DFT results

amorphous Ga-Zn-O with Ga:Zn = 1:1, O atom (bonded to 2 Ga and 1 Zn; 3.06 Å from the defect) at an O vacancy holding one H (charge +1; as H on metal; the missing O was bonded to 2 Ga and 1 Zn; nearest metals Ga at 1.8 Å, Zn at 2.1 Å, Ga at 2.8 Å, Zn at 2.9 Å and Ga at 3.2 Å) / LAK on r2SCAN geometries (remark: such values missed their lab check; a learned potential made the glass) / quadrupole coupling C_Q of ¹⁷O: 5.63 MHz
amorphous 1:4:1 indium-gallium-zinc oxide, O atom (bonded to 3 Ga and 1 Zn; 3.04 Å from the defect) at an O vacancy (charge 0; the missing O was bonded to 2 Ga and 1 Zn; nearest metals Ga at 1.5 Å, Ga at 1.6 Å, Zn at 2.2 Å, Zn at 3.6 Å and Zn at 3.6 Å) / HSE06 on r2SCAN geometries (remark: such values missed their lab check; a learned potential made the glass) / quadrupole coupling C_Q of ¹⁷O: -2.23 MHz
amorphous form of In2O3, O atom (bonded to 4 In; 2.93 Å from the defect) at two interstitial H from a split H2 (charge 0; as one H on metal and a hydroxyl; the metals nearest to either H are In at 1.9 Å, In at 2.1 Å, In at 2.6 Å, In at 2.6 Å and In at 3.1 Å) / HSE06 on r2SCAN geometries (remark: such values missed their lab check; a learned potential made the glass; includes a lasting rearrangement of the glass) / quadrupole coupling C_Q of ¹⁷O: 3.07 MHz
amorphous In-Ga-Zn oxide (In:Ga:Zn = 5:1:6), O atom (bonded to 1 Ga and 3 Zn at 1.82 to 2.09 Å), defect-free, quenched sample 7 / r2SCAN (remark: such values missed their lab check; a learned potential made the glass) / quadrupole coupling C_Q of ¹⁷O: -3.62 MHz / field-gradient asymmetry η: 0.63
amorphous InGaZnO4 generated with a cooling rate of 3 K/ps, O atom (bonded to 1 Ga and 3 Zn; 2.79 Å from the defect) at an O vacancy with one H 4.4 Å away (charge +1; as H on metal; the missing O was bonded to 2 Ga and 1 Zn; the metals nearest to the vacant site are Ga at 1.8 Å, Ga at 2.0 Å, Zn at 2.7 Å, Zn at 2.9 Å and Zn at 3.2 Å) / r2SCAN (remark: such values missed their lab check; a learned potential made the glass) / quadrupole coupling C_Q of ¹⁷O: 2.54 MHz / field-gradient asymmetry η: 0.67
amorphous In-Ga-O with In:Ga = 1:2, O atom (bonded to 1 In and 2 Ga; 2.56 Å from the defect) at interstitial H (charge -1; as a hydroxyl; nearest metals Ga at 2.4 Å, Ga at 2.4 Å, Ga at 2.5 Å, In at 2.6 Å and Ga at 3.1 Å) / LAK on r2SCAN geometries (remark: such values missed their lab check; a learned potential made the glass; metals trap two of the electrons, and in HSE06 such forms are almost never as stable as charge +1; includes a lasting rearrangement of the glass) / quadrupole coupling C_Q of ¹⁷O: 5.56 MHz
amorphous Ga-Zn-O with Ga:Zn = 5:1, O atom (bonded to 2 Ga and 1 Zn; 2.66 Å from the defect) at an O vacancy holding one H (charge +1; as H on metal; the missing O was bonded to 3 Ga; nearest metals Ga at 1.9 Å, Ga at 2.0 Å, Ga at 2.3 Å, Ga at 3.4 Å and Ga at 3.4 Å) / HSE06 on r2SCAN geometries (remark: such values missed their lab check; a learned potential made the glass) / quadrupole coupling C_Q of ¹⁷O: 5.94 MHz
amorphous In-Zn-O with In:Zn = 1:2, O atom (bonded to 1 In and 3 Zn at 1.95 to 2.13 Å), defect-free, melt-quenched sample 6 / r2SCAN (remark: such values missed their lab check; a learned potential made the glass) / quadrupole coupling C_Q of ¹⁷O: -3.17 MHz / field-gradient asymmetry η: 0.89
amorphous 2:1:2 indium-gallium-zinc oxide, O atom (bonded to 2 In, 1 Ga and 1 Zn; 2.84 Å from the defect) at an O vacancy with one H 3.5 Å away (charge -1; as H on metal; the missing O was bonded to 2 In and 1 Zn; the metals nearest to the vacant site are In at 1.6 Å, Zn at 1.7 Å, Zn at 1.8 Å, In at 3.6 Å and Zn at 4.0 Å) / r2SCAN (remark: such values missed their lab check; a learned potential made the glass; metals trap two of the electrons, and in HSE06 such forms are almost never as stable as charge +1; the sign means little, as η is near 1) / quadrupole coupling C_Q of ¹⁷O: -2.04 MHz / field-gradient asymmetry η: 1
amorphous In-Ga-O with In:Ga = 3:1, O atom (bonded to 4 In; 3.31 Å from the defect) at an O vacancy (charge 0; the missing O was bonded to 4 In; nearest metals In at 1.5 Å, In at 2.2 Å, In at 2.2 Å, In at 2.5 Å and In at 3.7 Å) / r2SCAN (remark: such values missed their lab check; a learned potential made the glass) / quadrupole coupling C_Q of ¹⁷O: -3.22 MHz / field-gradient asymmetry η: 0.31
amorphous In-Ga-Zn oxide (In:Ga:Zn = 3:2:1), O atom (bonded to 1 Ga and 2 Zn; 3.07 Å from the defect) at an O vacancy with one H 2.8 Å away (charge -1; as H on metal; the missing O was bonded to 4 In; the metals nearest to the vacant site are In at 1.7 Å, In at 2.0 Å, In at 2.2 Å, In at 2.4 Å and Ga at 3.4 Å) / r2SCAN (remark: such values missed their lab check; a learned potential made the glass; it may ionize in a larger cell; metals trap two of the electrons, and in HSE06 such forms are almost never as stable as charge +1) / quadrupole coupling C_Q of ¹⁷O: 4.83 MHz / field-gradient asymmetry η: 0.34
amorphous In-Ga-O with In:Ga = 1:1, O atom (bonded to 3 Ga; 3.15 Å from the defect) at an O vacancy with one H 2.1 Å away (charge -1; as H on metal; the missing O was bonded to 2 In and 1 Ga; the metals nearest to the vacant site are Ga at 1.6 Å, In at 2.0 Å, In at 2.2 Å, In at 3.7 Å and Ga at 3.7 Å) / HSE06 on r2SCAN geometries (remark: such values missed their lab check; a learned potential made the glass; it may ionize in a larger cell; metals trap two of the electrons, and in HSE06 such forms are almost never as stable as charge +1) / quadrupole coupling C_Q of ¹⁷O: 6.00 MHz
amorphous 1:2:1 indium-gallium-zinc oxide, O atom (bonded to 1 Ga and 3 Zn at 1.85 to 2.21 Å), defect-free, melt-quenched sample 8 / HSE06 on r2SCAN geometries (remark: such values missed their lab check; a learned potential made the glass) / quadrupole coupling C_Q of ¹⁷O: -2.99 MHz
amorphous In-Zn-O with In:Zn = 5:1, O atom (bonded to 2 In and 1 Zn; to 2 In and 2 Zn without the defect; 2.73 Å from the defect) at an O vacancy holding one H (charge -1; as H on metal; the missing O was bonded to 4 In; nearest metals In at 1.7 Å, In at 2.4 Å, In at 2.4 Å, In at 2.8 Å and Zn at 3.4 Å) / LAK on r2SCAN geometries (remark: such values missed their lab check; a learned potential made the glass; metals trap two of the electrons, and in HSE06 such forms are almost never as stable as charge +1) / quadrupole coupling C_Q of ¹⁷O: 3.74 MHz
amorphous Ga-Zn oxide (Ga:Zn = 2:1), O atom (bonded to 1 Ga and 2 Zn at 1.80 to 1.93 Å), defect-free, quenched sample 3 / HSE06 on r2SCAN geometries (remark: such values missed their lab check; a learned potential made the glass) / quadrupole coupling C_Q of ¹⁷O: 5.71 MHz
amorphous In-Zn-O with In:Zn = 1:5, O atom (bonded to 1 In and 3 Zn; 3.96 Å from the defect) at an O vacancy holding one H (charge -1; as H on metal; the missing O was bonded to 1 In and 3 Zn; nearest metals Zn at 1.9 Å, Zn at 2.0 Å, Zn at 2.1 Å, In at 2.6 Å and Zn at 3.1 Å) / r2SCAN (remark: such values missed their lab check; a learned potential made the glass; metals trap two of the electrons, and in HSE06 such forms are almost never as stable as charge +1) / quadrupole coupling C_Q of ¹⁷O: 1.72 MHz / field-gradient asymmetry η: 0.41
amorphous In-Ga-Zn oxide (In:Ga:Zn = 2:1:3), O atom (bonded to 4 In; 2.84 Å from the defect) at an O vacancy holding one H (charge +1; as H on metal; the missing O was bonded to 1 In, 1 Ga and 1 Zn; nearest metals Zn at 1.9 Å, In at 2.2 Å, In at 3.0 Å, Zn at 3.1 Å and Zn at 3.1 Å) / r2SCAN (remark: such values missed their lab check; a learned potential made the glass; includes a lasting rearrangement of the glass) / quadrupole coupling C_Q of ¹⁷O: 2.41 MHz / field-gradient asymmetry η: 0.68
amorphous In-Ga-O with In:Ga = 2:1, O atom (bonded to 3 In; to 3 In and 1 Ga without the defect; 2.66 Å from the defect) at an O vacancy (charge +2; the missing O was bonded to 3 In and 1 Ga; nearest metals In at 2.4 Å, Ga at 2.5 Å, In at 2.5 Å, In at 2.6 Å and Ga at 3.3 Å) / HSE06 on r2SCAN geometries (remark: such values missed their lab check; a learned potential made the glass; includes a lasting rearrangement of the glass) / quadrupole coupling C_Q of ¹⁷O: 4.86 MHz
amorphous Ga-Zn-O with Ga:Zn = 1:2, O atom (bonded to 1 Ga and 3 Zn; 3.29 Å from the defect) at interstitial H (charge +1; as a hydroxyl; nearest metals Zn at 2.5 Å, Zn at 2.5 Å, Zn at 2.5 Å, Zn at 2.8 Å and Zn at 2.8 Å) / r2SCAN (remark: such values missed their lab check; a learned potential made the glass; the sign means little, as η is near 1) / quadrupole coupling C_Q of ¹⁷O: -3.51 MHz / field-gradient asymmetry η: 0.90
amorphous 3:1:1 indium-gallium-zinc oxide, O atom (bonded to 2 In and 2 Ga; 3.02 Å from the defect) at an O vacancy with one H 4.0 Å away (charge -1; as H on metal; the missing O was bonded to 2 In and 2 Zn; the metals nearest to the vacant site are Ga at 1.6 Å, In at 1.6 Å, Zn at 2.1 Å, Ga at 3.2 Å and Zn at 3.4 Å) / LAK on r2SCAN geometries (remark: such values missed their lab check; a learned potential made the glass; it may ionize in a larger cell; metals trap two of the electrons, and in HSE06 such forms are almost never as stable as charge +1) / quadrupole coupling C_Q of ¹⁷O: 3.37 MHz
amorphous In-Zn oxide (In:Zn = 1:3), O atom (bonded to 2 In and 2 Zn; 3.63 Å from the defect) at an O vacancy (charge +2; the missing O was bonded to 3 In and 1 Zn; nearest metals In at 2.0 Å, Zn at 2.3 Å, In at 2.4 Å, In at 2.7 Å and In at 3.5 Å) / r2SCAN (remark: such values missed their lab check; a learned potential made the glass; includes a lasting rearrangement of the glass) / quadrupole coupling C_Q of ¹⁷O: 1.35 MHz / field-gradient asymmetry η: 0.67
amorphous form of Ga2O3, O atom (bonded to 3 Ga at 1.81 to 2.09 Å), defect-free, melt-quenched sample 5 / HSE06 on r2SCAN geometries (remark: such values missed their lab check; a learned potential made the glass; the sign means little, as η is near 1) / quadrupole coupling C_Q of ¹⁷O: -5.32 MHz
amorphous In-Ga-O with In:Ga = 1:5, O atom (bonded to 1 In and 2 Ga at 1.82 to 2.13 Å), defect-free, melt-quenched sample 3 / HSE06 on r2SCAN geometries (remark: such values missed their lab check; a learned potential made the glass) / quadrupole coupling C_Q of ¹⁷O: 5.65 MHz
amorphous 3:1:2 indium-gallium-zinc oxide, O atom (bonded to 2 In and 2 Zn; 2.84 Å from the defect) at an O vacancy (charge +2; the missing O was bonded to 3 In; nearest metals In at 2.5 Å, In at 2.6 Å, In at 3.0 Å, Zn at 3.2 Å and Zn at 3.4 Å) / r2SCAN (remark: such values missed their lab check; a learned potential made the glass) / quadrupole coupling C_Q of ¹⁷O: -2.90 MHz / field-gradient asymmetry η: 0.67